{"formula": "amorphous SiO2 with 4.1 OH per nm²", "case": "reaction O-H* + HfCl4 → O-HfCl3* + HCl at a full inhibitor layer of acetic acid (bound by AcOH + OH* → C2H3O2* + H2O; 3.4 per nm²), less one molecule per cell,, 1.45 nm² cell, gas at 10 Pa", "xc": "transition-state theory on HSE06-D3(BJ)//r2SCAN+rVV10", "remark": "not checked against measurements; one patch of a glass that a learned potential made; the slab has a lower form; with estimated vibrations", "Arrhenius E_a of the reaction from the adsorbed state at 250 °C [eV]": 0.78, "log10(k/s⁻¹) from the adsorbed state at 250 °C": 5.6, "decadic logarithm of the reverse reaction rate constant, k in s⁻¹, at 250 °C": 10.0, "log10 of the reaction probability at 250 °C": -0.4}
{"formula": "non-crystalline InGaZnO4", "case": "Ga atom (bonded to 4 O at 1.78 to 1.90 Å), non-defective cell, melt-quench realization 3", "xc": "HSE06 on r2SCAN geometries", "remark": "such values missed their lab check; a learned potential made the glass", "⁷¹Ga quadrupole coupling C_Q (eQV_zz/h) [MHz]": 17.6}